Calculated properties

According to SOGGA, rhombohedral USn (R-3m) has a magnetic moment per atom of 0.95 μB per atom.
At the PBEsol level, orthorhombic La2LuNiAl3Ge2 (Amm2) shows a density of states within about 0.2 eV of the Fermi energy of 0.491 states/eV per atom.